Computed values

Q: What does transition-state theory on HSE06-D3(BJ)//r²SCAN+rVV10 give for the reaction N-H* + Ru(EtCp)2 → N-Ru(EtCp)* + EtCpH (Ru(EtCp)2 = bis(ethylcyclopentadienyl)ruthenium) on amino-functionalized HfO2(001) (monoclinic phase, μ-NH2 coverage 3.8/nm², μ-OH coverage 3.8/nm²) (1.06 nm² cell, gas at 10 Pa) (remark: r2SCAN+rVV10 missed its lab check on sticking probabilities; crowded by its periodic images; the slab has a lower form; with estimated vibrations)?
A: The log10(r_net / s⁻¹) per site at 150 °C, competing reactions neglected is -17.2, the log10(r_net / s⁻¹) per site at 250 °C, competing reactions neglected is -14.0, the log10(r_net / s⁻¹) per site at 350 °C, competing reactions neglected is -11.9 and the log10(r_net / s⁻¹) per site at 450 °C, competing reactions neglected is -10.3.